Compound, Method, Remark, Bond dissociation energy at 0 K [eV]
removal of one chlorine atom from an isolated SnCl2(NH3) molecule to leave SnCl(NH3), CCSD(T)//ωB97X-D3(BJ), not checked against measurements, 4.14
removal of NH3 from gaseous HfCl3(NH3) to leave HfCl3, B2GP-PLYP-D3(BJ)//ωB97X-D3(BJ), not checked against measurements, 1.02
gas-phase dissociation TaCl4(NEtMe) → TaCl4 + NEtMe, PBE0-D3(BJ)//ωB97X-D3(BJ), not checked against measurements, 3.18
the gas-phase dissociation Ru(CO)2 → Ru(CO) + CO, B2GP-PLYP-D3(BJ)//ωB97X-D3(BJ), not checked against measurements, 2.09
the gas-phase dissociation PbH4 → PbH3 + H, PBE0-D3(BJ)//ωB97X-D3(BJ), not checked against measurements, 2.75
gas-phase diatomic BiF dissociating to Bi + F, ωB97M-V//ωB97X-D3(BJ), not checked against measurements, 3.96
removal of one bromine atom from an isolated RuBr4 molecule to leave RuBr3, ωB97M-V//ωB97X-D3(BJ), not checked against measurements, 1.88
removal of CO from gaseous W(CO)2(N2) to leave W(CO)(N2), B2GP-PLYP-D3(BJ)//ωB97X-D3(BJ), not checked against measurements; a ground state's spin is unsure, 3.33